Computed values

GGA-PBEsol gives the C-polar (111) surface of zinc-blende SiC at +1% applied strain with CN at two-thirds of the sites and phosphorus at the rest (remark: counted from the hydrogen-terminated face) an induced surface stress of -5.21 N/m.
GGA-PBEsol gives a slab of Si(111) (surface site fractions ⅔ H and ⅓ I, lattice strain +0.5%) (remark: counted from the hydrogen-terminated face) an induced surface stress of 0.0989 N/m.
Our DFT code (LDA) gives the 1:1:1 Cl/F/NC-terminated Si(111) surface (ε = +3%) (remark: counted from the hydrogen-terminated face) an induced surface stress of -0.0995 N/m.
VASP (PBE) predicts that the C-polar (111) surface of zinc-blende SiC at −1% applied strain with CN at two-thirds of the sites and phosphorus at the rest (remark: counted from the hydrogen-terminated face) has an induced surface stress of -5.57 N/m.
VASP (PBE) gives a slab of Ge(111) (surface site fractions ⅔ Sb and ⅓ P, lattice strain +0.7%) (remark: counted from the hydrogen-terminated face) an induced surface stress of 1.27 N/m.
GGA-PBEsol predicts that (⅓ ML CH3 + ⅓ ML CN + ⅓ ML H)/3C-SiC(111) (C face, strain = +0.8%) (remark: counted from the hydrogen-terminated face) has an induced surface stress of -0.349 N/m.